wurtzite aluminium nitride in P63mc, No. 186, silicon–germanium defect pair (Si_{Al}–Ge_{Al}) by hybrid DFT (HSE06) → metastable (2+/+) level relative to the valence band maximum 4.42 eV, metastable (2+/+) level's depth below the conduction band minimum 1.18 eV, metastable (+/0) level relative to the valence band maximum 3.74 eV, metastable (+/0) level's depth below the conduction band minimum 1.85 eV, metastable (0/-) level relative to the valence band maximum 5.42 eV, metastable (0/-) level's depth below the conduction band minimum 0.18 eV
(10-10)-oriented La5 Ni1 Pb3 surface in P63/mcm, No. 193, outermost layer Pb, subsurface La by DFT (r2SCAN) → Pb surface-atom displacement along the outward normal, referenced to the slab center -0.26 Å